Calculated properties

| Crystal | Method | Remark | Effective work function (EWF) [eV] |
|---|---|---|---|
| Y/amorphous HfO$_{2}$ interface | r2SCAN | a learned potential made the glass; this method failed a lab check: effective work function on HfO₂ | 3.31 |
| La/amorphous Al$_{2}$O$_{3}$ interface | r2SCAN | a learned potential made the glass; this method failed a lab check: effective work function on HfO₂ | 3.47 |